Simulation summary

## KBaV2O6 (space group Fm-3m, no. 225)
DFT-PBEsol results
volume: 11.3 Å³/atom

## KMgBiBr6 (space group P312, no. 149)
AM05 results
volume: 34.6 Å³/atom